DFT results

[r²SCAN] F segregated at the Σ5 (310)[001] symmetric tilt grain boundary in fcc Au, replacing Au at the most compressed boundary site, coverage of one solute atom per 0.54 nm² (remark: this method missed its lab check): segregation energy from substitutional solution in bulk gold (negative when the solute is bound) = -0.12 eV